Simulation summary

Task: estimate the r²SCAN0+SOC result for AuGaS₂ (gold gallium sulfide) in I4̄2d.
Answer: calculated Eg (direct) 1.820 eV

Task: estimate the DFT (PBEsol) result for MgBe₂ZnS₄ (magnesium beryllium zinc sulfide) in P4̄2m ((001) in-plane biaxial strain of +2%).
Answer: lowest zone-center optical phonon frequency (negative if imaginary) 110.6 cm⁻¹